First-principles data

MAX-phase CGaMo2, (10-10) surface, 13.1 Å film
functional: DFT (LDA)
remark: doubtful: it includes the strain energy of another functional's geometry
surface energy: 3.06 J/m²

C3Si5 (#121), neutral silicon interstitial, 32-atom cell, C-rich
functional: DFT-PBEsol
formation energy: 4.63 eV

GaHf3N (#63)
functional: PET-OMAD-S (machine-learned potential)
volume: 16.1 Å³ per atom

Cu4Sc3Si2 (#189), (10-10) surface, 16.4 Å film
functional: vdW-DF2
remark: doubtful: it includes the strain energy of another functional's geometry
surface energy: 1.39 J/m²